| crystal | space group | case | theory | result |
|---|---|---|---|---|
| HfZr2NbO8 | Pmm2 | -3% [100] uniaxial strain | GGA-PBE | E_strain 7.595 meV/atom; longitudinal stress in uniaxial tension (+) or compression (−) -7.379 GPa |
| Li2HfMoO6 | R3 | (0001) in-plane biaxial strain of +1.6%, no out-of-plane cell relaxation | revPBE | E_strain 5.025 meV/atom; mean in-plane stress (negative in compression) 4.018 GPa |
| hexagonal cadmium selenide | - | applied [11-20]–[1-100] shear of +0.75% | LDA | E_strain 0.076 meV/atom; shear component of the stress tensor 0.116 GPa |
| Al3AsSb2 | P3m1 | +1.5% biaxial strain in the (11-20) plane | PET-MAD-S 1.6+D3(BJ) (machine-learned potential) | E_strain 4.143 meV/atom; mean in-plane stress (negative in compression) 1.669 GPa |
| CuAu-ordered GaInP2 | P-4m2 | +2.4% biaxial strain in the (001) plane, other dimensions held | PET-OMat-S (machine-learned potential) | E_strain 11.80 meV/atom; mean in-plane stress (negative in compression) 3.151 GPa |
| cadmium antimonide | Pbca | (001) plane strained biaxially by +1.5% | GGA-PBE | E_strain 2.885 meV/atom; mean in-plane stress (negative in compression) 0.994 GPa |
| Zr2Ti2VN5 | R-3m | (0001) plane strained biaxially by -0.8% | SevenNet-0 (machine-learned potential) | E_strain 1.227 meV/atom; mean in-plane stress (negative in compression) -2.326 GPa |
| Ni6AlGe | P4/mmm | applied [001]–[110] shear of +3.6% | SevenNet-l3i5 (machine-learned potential) | E_strain 4.653 meV/atom; shear component of the stress tensor 3.665 GPa |